La2SnBr2 [R-3m] by HSE06+D3 => calculated band gap 0.54 eV
Y-Co-Ir-Ni compound Y2CoIr2Ni [C2/m, No. 12] by DFT (LDA) => calculated band gap 0.00 eV
Mo2HfSi3C6 [P3m1, No. 156] by DFT-PBEsol => calculated band gap 0.00 eV
magnesium mercury sulfide MgHg5S6 [C222, No. 21] by DFT-HSE06 => calculated band gap 1.04 eV
HfTi2PdNi3Sb4 [Pm] by rev-vdW-DF2 => calculated band gap 0.00 eV
Al4In2PSb5 [Cm, No. 8], (001) biaxial strain, ε = -2.4% by ωB97X => calculated band gap 5.31 eV
GeInSbTe4 [Cm, No. 8] by DFT-HSE06 => calculated band gap 0.00 eV
HfAc2N2S2 [I4/mmm, No. 139] by DFT-HSE06 => calculated band gap 1.98 eV
Cu4SiGeTe6 [Cm, No. 8] by DFT-HSE06 => calculated band gap 0.00 eV
strontium aluminum tin oxide SrAl2SnO6 [P-3m1, No. 164] by rev-vdW-DF2 => calculated band gap 1.07 eV
zinc nickel bromide ZnNi2Br6 [P-31m, No. 162] by DFT-HSE06 => calculated band gap 3.48 eV
C15H7Cl2N4O2 [P21/c, No. 14], under 2 GPa by r2SCAN+D4 => calculated band gap 0.33 eV